Crystal	Symmetry	Functional	E_f [eV per atom]
Zr2CuZn3	Pmm2	DFT (r2SCAN)	-0.3